Simulation summary

formula	case	functional	remark	adsorption energy E_ads of the reactant (negative = exothermic) [eV]	reaction energy with reactants and products at infinite separation [eV]	reaction energy from separated reactants to separated products at the most favorable site found [eV]	relative energy of the adsorbed product state before desorption (separated reactants = 0) [eV]	E_des of the gas-phase product [eV]
α-cristobalite SiO2(101) with 4.9 single silanols per nm²	reaction Y-O-H* + InMe3 → Y-O-InMe2* + CH4 (next cycle's ligand exchange; following O-H* + YCp3 → O-Y(C5H5)2* + CpH and then O-Y(C5H5)2* + H2O → O-Y(C5H5)(OH)* + CpH and then O-Y(C5H5)(OH)* + H2O → O-Y(OH)2* + CpH; the grafted Y is bonded to three O and one OH of the surface), 1.63 nm² cell	RPBE//r2SCAN+rVV10	not checked against measurements; a surface group had already gained or lost an atom, unlike in the equation; the reference surface relaxed to a lower form; the starting fragment isn't quite the equation's	-0.09	-0.36	-0.93	-0.29	-0.06